Simulation summary

SnSi6C7 (space group R3m) (-3% uniaxial strain along [1-100]) was studied in GGA-PBEsol, where its V/N equals 11 Å³/atom.